Computed values

Compound & Space group & Case & Functional & Remark & Result \\
\hline
KCuO$_2$ & Cmcm & temperature: 300 & DFT-HSE06 & - & largest principal value of the lattice thermal conductivity tensor at 300 K (HSE06, phonon BTE) 14.90 W/mK; average isotopically pure lattice thermal conductivity at 300 K (BTE, HSE06) 6.63 W/mK; four-phonon scattering rate normalized to the total rate for heat-carrying phonons at 300 K (BTE at the HSE06 level) 15.6 %; phonon mean-free-path at a normalised accumulated thermal conductivity of 0.5 at 300 K (Peierls–Boltzmann equation, HSE06) 8.2 nm; κ$_L$ along a at 300 K (HSE06, BTE) 1.82 W/mK; lattice thermal conductivity κ$_b$ at 300 K from HSE06 BTE calculations 2.87 W/mK \\
WMoSe$_4$ & Pmma & - & a fit to the RPA's screening (on r²SCAN's bands) & - & inverse screening length μ 1.34 Å⁻¹ \\
TiPdPb & Pnma & - & DFT-PBEsol & - & net magnetic moment μ 0.0 μB per atom \\
MgZn$_4$InGaO$_8$ & R3m & - & DFT-r2SCAN & - & bulk elastic modulus 158 GPa \\
KTaSb$_2$O$_6$(10-10) slab & P-3m1 & - & DFT-r2SCAN & - & ionization energy 5.5 eV \\
Cu2SiTe3 & P42/mnm & (001) surface & DFT-r2SCAN & - & ionization energy 4.7 eV \\
FeV$_2$O$_6$ & P2$_1$/c & - & r²SCAN+U & - & calculated smallest direct band-gap energy E$_g$,dir 1.15 eV \\
Na2CuO2 & Immm & temperature: 300 & Boltzmann equation in PET-OMat, on a structure that the potential relaxed and DFT didn't & without scattering by spins & lattice thermal conductivity along the b axis at 300 K from the Boltzmann transport equation with a machine-learning potential 17.30 W/mK; κ$_L$ along c at 300 K (MLIP-BTE) 6.21 W/mK \\
LiMg2Ag & Fm-3m & (331) surface & DFT-r2SCAN & - & workfunction 3.5 eV \\
Mo$_2$O$_3$ & R-3c & - & r²SCAN+U & - & volumetric mass density 6.62 g/cc; E$_{hull}$ (compound itself excluded from the hull) -79 meV/atom \\
Mo2SiAs & P-6m2 & - & DFT-PBEsol & - & net magnetic moment μ 0.0 μB per atom \\
Ti$_2$V$_8$O$_{15}$ & C2/c & - & DFT-r2SCAN & - & calculated energy gap 0.1 eV \\
RuAsP & Pmn21 & - & DFT-r2SCAN & - & shear elastic modulus 134 GPa; E 321 GPa \\
RaZrS$_3$(100) slab & Pnma & - & r²SCAN+rVV10 & - & ionization energy 6.0 eV \\
HfMo$_3$O$_8$ & P6$_3$mc & - & DFT-r2SCAN & - & shear elastic modulus 81 GPa; E 210 GPa \\
Y$_2$AuH$_4$ & I4/mmm & - & DFT-r2SCAN & - & volumetric mass density 7.49 g/cc; E$_{hull}$ (compound itself excluded from the hull) 171 meV/atom; E$_{coh}$ per atom 3.61 eV atom⁻¹; DOS(E$_F$) 0.18 per eV per atom \\
Pb$_7$Bi$_4$Te$_{11}$Se$_2$ & C2/m & - & r²SCAN+rVV10 & - & shear elastic modulus 18 GPa; E 46 GPa \\
K$_3$NiH$_4$Br & P4/nmm & temperature: 300 & DFT-r2SCAN & - & lattice contribution to the thermal conductivity at 300 K, maximized over direction (Boltzmann equation, r2SCAN functional) 1.46 W/mK; direction-averaged phonon thermal conductivity of the isotopically pure crystal at 300 K from the Boltzmann transport equation with r2SCAN 1.30 W/mK; four-phonon scattering fraction for heat-carrying modes at 300 K from the Boltzmann transport equation with r2SCAN 15.0 %; Λ$_{50}$ at 300 K (phonon BTE, r2SCAN) 10.9 nm; κ$_{ph}$,a (300 K, r2SCAN BTE) 1.46 W/mK; component of the lattice thermal conductivity tensor along b at 300 K (DFT-r2SCAN, BTE) 1.46 W/mK \\
CaGe3Te4 & R3m & temperature: 300 & Boltzmann equation in PET-MAD, on a structure that the potential relaxed and DFT didn't & - & average lattice thermal conductivity at 300 K from the Boltzmann transport equation with a machine-learned potential 2.67 W/mK; lattice thermal conductivity along the most conductive direction at 300 K from the Boltzmann transport equation with a machine-learned potential 2.82 W/mK; LTC in the most thermally resistive direction at 300 K from the phonon Boltzmann equation with MLIP force constants 2.37 W/mK; max-to-min anisotropy ratio of the phonon thermal conductivity at 300 K from BTE calculations with a machine-learned force field 1.19; direction-averaged LTC in the isotopically pure limit at 300 K (MLP-based phonon BTE) 2.72 W/mK; avg. phonon linewidth/frequency (300 K, BTE, ML potential) 1.84 % \\
CrZrV$_2$O$_6$ & R3 & - & r²SCAN, quasi-harmonic to first order & - & direction-averaged linear expansion coefficient α$_L$(300 K) computed with the r2SCAN functional 5.1 ×10⁻⁶ K⁻¹; mean α$_L$ (r²SCAN, 300–1000 K) 6.5 ×10⁻⁶ K⁻¹; mode-averaged Grüneisen parameter at 300 K calculated with the r²SCAN functional 1.03; isochoric temperature derivative of pressure at 300 K from r2SCAN 3.01 MPa/K \\
NaIn5Te6 & P-3m1 & spin-orbit: if heavy & the bands' velocities (r²SCAN, with PBEsol's spin-orbit correction) & - & Drude plasma frequency from r2SCAN, SOC-corrected where applicable 4.13 eV \\
NbSe$_5$ & Cmcm & - & vdW-DF3-opt2 & - & net magnetic moment μ 0.0 μB per atom \\
CuZn$_2$Au$_3$Si$_2$Te$_8$ & P2 & - & DFT-HSE06 & - & net magnetic moment μ 0.0 μB per atom \\
2H-NbSe2 & P63/mmc & - & DFT-r2SCAN & the magnetic order is undecided & max. atomic moment 0.56 Bohr magnetons; magnetization 0.15 T; absolute value of the spin polarization at E$_F$ 64 %; energy of the lowest non-ferromagnetic order relative to the ferromagnetic state 1 meV per magnetic atom \\